DFT results

formula  space group  theory  result
Ba2PtSe  R-3m, rhombohedral  r2SCAN+rVV10  field gradient Vzz (Ba) 0.68 ×10²¹ V/m²; field gradient's asymmetry (Ba) 0.00; quadrupole coupling size (Ba) 3.86 MHz; highest NQR line (Ba) 1.93 MHz; field gradient Vzz (Se) 1.59 ×10²¹ V/m²; field gradient's asymmetry (Se) 0.00
AlInS3  P6_1, hexagonal  DFT (r2SCAN)  field gradient Vzz (In) -4.21 ×10²¹ V/m²; field gradient's asymmetry (In) 0.39; quadrupole coupling size (In) 78.7 MHz; highest NQR line (In) 13.0 MHz; field gradient Vzz (Al) -1.06 ×10²¹ V/m²; field gradient's asymmetry (Al) 0.72